Ge2SSe (space group P21/c)
functional: rVV10
me*: 0.33 m₀

yttrium thallium zinc phosphide (Y3TlZnP4) (space group P-43m, cubic)
functional: LDA
me*: 0.67 m₀

barium aluminum hafnium oxide (BaAl2HfO6) (space group R32, rhombohedral)
functional: PBE+U
me*: 0.53 m₀

indium gallium nitride (InGa5N6) (space group P3m1, trigonal), under biaxial strain of +3% in the (0001) plane, other dimensions fixed
functional: PBEsol
me*: 0.10 m₀

Al4Ge (space group R-3m)
functional: LDA
remark: doubtful
me*: 0.22 m₀

AgAlSSe (space group Cc, monoclinic)
functional: PW91
me*: 0.17 m₀

GeTiO4 (space group P312, trigonal)
functional: AM05
me*: 1.68 m₀

ordered Cd0.4Zn0.6S0.8Se0.2 (space group R3m, rhombohedral)
functional: PBEsol
me*: 0.13 m₀

rhombohedral Al4C3 (space group R-3m, rhombohedral), biaxial ε∥ = +1.6%, (0001) plane
functional: PBE
remark: doubtful
me*: 0.33 m₀

ordered W0.5Mo0.5SSe (space group Pm, monoclinic), biaxial ε∥ = -1.5%, (001) plane
functional: r2SCAN
remark: doubtful
me*: 0.53 m₀

sodium titanium molybdenum oxide (Na2TiMoO6) (space group R3, rhombohedral), biaxial ε∥ = +3%, (0001) plane
functional: rev-vdW-DF2
me*: 1.30 m₀

ordered In0.5Ga0.25Al0.25N (space group Pm, monoclinic)
functional: PBE
me*: 0.09 m₀

natrite (Na2CO3), biaxial ε∥ = +1.5%, (001) plane
functional: PBEsol+D3(BJ)
me*: 0.62 m₀

ordered W0.75Mo0.25S2 (space group Imm2, orthorhombic), uniaxial strain ∥ [100]: -3%
functional: optB88-vdW
remark: doubtful
me*: 0.60 m₀

scandium gallium yttrium nitride (Sc2Ga2YN5) (space group I-4m2, tetragonal)
functional: PBEsol
me*: 0.81 m₀

ordered GaSe0.75S0.25, ultrathin sheet
functional: r2SCAN
me*: 0.25 m₀